Simulation summary

We ran RPBE on AgCu₂Ge (Pm) (-3% strain applied along the [010] axis) and found that its electronic density of states near the Fermi level (within about 0.2 eV) is 0.266 states/eV per atom.
We ran TPSS on Sr₃Zr₂SnO₉ (P4/mmm) and found that its electron effective mass is 0.42 m_e.
We ran HSE06@PBE on silicon(IV) selenide (P6₂22) and found that its theoretical minimum direct band gap is 1.777 eV.
When polar orthorhombic zirconium(IV) oxide (+3% (100) biaxial strain) is calculated with r2SCAN meta-GGA, the directionally averaged hole effective mass (harmonic mean) is 1.396 m_e, the strain energy Es is 27.97 meV atom⁻¹ and the average in-plane normal stress (+ tensile, − compressive) is 12.95 GPa.